Calculated properties

Compound & Space group & Case & Functional & Remark & Result \\
\hline
monoclinic Al3 As5 Ga3 P1 & Pm, no. 6 & neutral Ga vacancy (VGa) (next to 3 As and 1 P), periodic cell with 24 atoms & GGA-PBEsol & doubtful & total magnetization of the cell 0.137 μB; maximum local spin moment 0.032 μB \\
trigonal Ba1 O8 S2 Zn1 & P3̄, no. 147 & neutral S vacancy (VS), periodic cell with 36 atoms & r2SCAN meta-GGA & - & total magnetization of the cell 6 μB; maximum local spin moment 1.410 μB \\
Mg2GaHg5Te8 & P1 & close pair & r2SCAN meta-GGA & doubtful & total magnetization of the cell 0.500 μB; maximum local spin moment 0.067 μB; defect–defect interaction energy (negative if attractive) 0.449 eV \\
trigonal Li14 N6 O3 P2 & P3̄, no. 147 & neutral N vacancy (VN), periodic cell with 25 atoms & GGA-PBEsol & - & total magnetization of the cell 1 μB; maximum local spin moment 0.050 μB \\
orthorhombic S2 Se1 Y2 & Immm, no. 71 & P-for-S substitution (PS), 1 of 14 replaced & N12 & - & total magnetization of the cell 0.999 μB; maximum local spin moment 0.257 μB \\
In3GaAl2P6 & Pm & neutral P vacancy (site 2 of 6), 24-atom cell & r2SCAN meta-GGA & doubtful & total magnetization of the cell 0.334 μB; maximum local spin moment 0.050 μB \\
trigonal Cd1 Mg1 Se3 Zn1 & P3m1, no. 156 & neutral Mg vacancy (VMg), periodic cell with 54 atoms & GGA-PBEsol & doubtful: the moment doesn't fit the electron count, so bands are partly filled on this k-mesh & total magnetization of the cell 1.349 μB; maximum local spin moment 0.236 μB \\
rhombohedral F6 In1 Rh1 & R3̄, no. 148 & Ni-for-Rh substitution (NiRh), 1 of 4 replaced & AM05 & doubtful & total magnetization of the cell 3 μB \\